First-principles data

| formula | space group | system | theory | remark | result |
|---|---|---|---|---|---|
| alpha-Al2O3 | R-3c | interstitial gallium, in the lowest form on its migration path | r2SCAN | a rival form or path lies close; not checked against measurements | relaxation volume (charge +1, Fermi level at the valence band top) 22.7 Å³; relaxation volume (charge +1, Fermi level at the conduction band bottom) 30.7 Å³ |
| elementary step CNH* + * → CN* + H* on Ru(10-15) | - | - | RPBE//rev-vdW-DF2 | not checked against measurements | reaction energy (each species adsorbed separately) -0.19 eV |
| rutile TiO2 | P42/mnm | gallium dopant on a titanium site, charge 0, spin 1/2, about C1 symmetry, nucleus: Ga with 6 O at 1.93 to 2.04 Å, part of the defect, 2.04 Å from the atom with the most spin | r2SCAN on HSE06 geometries | - | quadrupole coupling eQVzz/h of ⁶⁹Ga -8.08 MHz; net spin on the atom (in its Voronoi cell) -0.007 electrons |
| amorphous InGaZnO4 | - | nearest metal to an H on metal at an O vacancy holding two H (charge +2) | HSE06 ΔSCF on r2SCAN geometries | not checked against measurements; a learned potential made the glass; without the cell's charged background, about 0.2 eV higher per unit of positive charge; some sites include a lasting rearrangement of the glass | core-level Ga 2p binding-energy shift (relative to its element's mean in the defect-free film, mean over 6 sites where that is Ga) 0.36 eV; core-level Ga 2p binding-energy shift (relative to its element's mean in the defect-free film, lowest of 6 sites where that is Ga) 0.10 eV; core-level Ga 2p binding-energy shift (relative to its element's mean in the defect-free film, highest of 6 sites where that is Ga) 0.76 eV; core-level Zn 2p binding-energy shift (relative to its element's mean in the defect-free film, mean over 5 sites where that is Zn) 0.60 eV; core-level Zn 2p binding-energy shift (relative to its element's mean in the defect-free film, lowest of 5 sites where that is Zn) 0.16 eV; core-level Zn 2p binding-energy shift (relative to its element's mean in the defect-free film, highest of 5 sites where that is Zn) 1.38 eV |
| zircon-type HfSiO4 | - | interstitial indium, in the lowest form on its migration path | HSE06 | a rival form or path lies close; not checked against measurements | relaxation volume (charge +3, Fermi level at the valence band top) 18.4 Å³; relaxation volume (charge +3, Fermi level at the conduction band bottom) 30.2 Å³ |
| cubic Rh | Fm-3m | in hydrostatic tension | r2SCAN | run without spin, though a magnetic state lies lower at the highest stress | strain energy (at 0.8% mean linear strain) 6.6 meV/atom; strain energy (at 2% mean linear strain) 39.7 meV/atom; strain energy (at 4% mean linear strain) 146.9 meV/atom; strain energy (at 6% mean linear strain) 305.5 meV/atom; strain energy (at 8% mean linear strain) 502.4 meV/atom |
| gaseous InH2(AsH3)⁻ | - | anion of: (arsine)dihydridoindium | ωB97M-V//ωB97X-D3(BJ) | - | ground-state spin multiplicity 1 |
| orthorhombic Si2N2O | Cmc21 | pair made of a silicon vacancy and oxygen on the nitrogen site, charge 0, spin 1/2, about C1 symmetry, nucleus: N with 1 N at 1.39 Å and 2 Si at 1.79 to 1.89 Å, 1.39 Å from the atom with the most spin | HSE06 | - | net p spin on the atom (in its PAW sphere) 0.217 electrons |
| amorphous SiO2 with 1.4 free OH per nm² | - | recoil ejection of OH from the surface, kick along the outward normal to the group OH as a whole, which has 1 O-Si bond to the surface and whose O lies 0.11 Å below the highest atom, 1.45 nm² cell at 0 K | r2SCAN+rVV10 on r2SCAN geometries | not checked against measurements; a learned potential made the glass | frozen-atom removal energy (to take neutral OH far away with every atom frozen) 5.91 eV |
| Ba-I | - | r2SCAN structure | HSE06 + Boltzmann transport with a constant mean free path | the same calculation in r2SCAN missed its lab check; the structure isn't fully relaxed | apparent carrier density from the size of the mean Hall coefficient at 295 K 0.804 ×10²² cm⁻³; Hall mobility at 295 K per nm of mean free path 2.84 cm²/(V s) |
| parallel bilayer of CdI2-type ZnCl2 on H-MoTe2 in AbA CaB stacking | - | sites lettered from the bottom, anions in capitals, strained to a common lattice | LDA | not checked against measurements | energy relative to AbA BcA stacking 14.21 meV per unit cell; interlayer spacing between the facing atomic planes 3.360 Å; electrostatic potential step (vacuum above minus below) 160.4 mV; interlayer shear mode of rigid layers 11.7 cm-1; interlayer breathing mode of rigid layers 27.6 cm-1 |
| amorphous HfO2 surface with an OH density of 6.7 nm⁻² | - | reaction O-H* + Hf(MeCp)2Me(OMe) → O-Hf(MeCp)2Me* + MeOH (Hf(MeCp)2Me(OMe) = methoxo(methyl)bis(methylcyclopentadienyl)hafnium) at a full inhibitor layer of acetylacetone (enol) (bound by Hacac + OH* → C5H7O2* + H2O; 3.3 per nm²), 1.19 nm² cell | rev-vdW-DF2//r2SCAN+rVV10 | not checked against measurements; a higher saddle may lie on the way; a lower path may exist; a spectator ligand has slipped on or left its metal; a surface atom is drawn up, over an unknown barrier; an unconfirmed saddle; one patch of a glass that a learned potential made | transition-state energy (relative to the separated reactants) 2.55 eV; activation barrier (from the adsorbed state) 3.23 eV; shift of the transition-state energy by the inhibitor (inhibited less uninhibited surface, each at its best site) 3.04 eV |